Simulation summary

Within r2SCAN, Li3CuGa2Al2Ge8N16 (Pm) is found to have a bulk modulus B0 of 171 GPa.
Within r2SCAN, KNa2LaPd6B2 (R3m, #160) is found to have a bulk modulus B0 of 62 GPa.
Within r2SCAN, Sr3HgSnS4F4 (C222_1, #20) is found to have a bulk modulus B0 of 38 GPa.
Within r2SCAN, ordered DyIn0.25Ga0.75O3 (Ia-3, #206) is found to have a bulk modulus B0 of 162 GPa.
Within r2SCAN+U, monoclinic TiO (C2/m, #12) is found to have a bulk modulus B0 of 179 GPa.
BeAl2SiN4 (Pna2_1, #33) was studied in r2SCAN, where its bulk modulus B0 equals 222 GPa.
Within r2SCAN, Ti5Si4 (P4_12_12, #92) is found to have a bulk modulus B0 of 151 GPa.
Sn3VMo3SbO16 (Pm, #6) was studied in r2SCAN, where its bulk modulus B0 equals 20 GPa.